With transition-state theory on HSE06-D3(BJ)//r²SCAN+rVV10, we obtain for the reaction Fe(CO)5 → Fe(CO)4* + CO (neutral ligand's displacement) on α-cristobalite SiO$_2$(101) with single silanols (one OH per surface Si) at 4.9 per nm² (1.63 nm² surface cell) (remark: not checked against measurements) a base-10 logarithm of the rate constant (s⁻¹) at 300 °C, with the adsorbed state as the initial state of -0.6 and a base-10 logarithm of the rate constant (s⁻¹) at 400 °C, with the adsorbed state as the initial state of 1.5.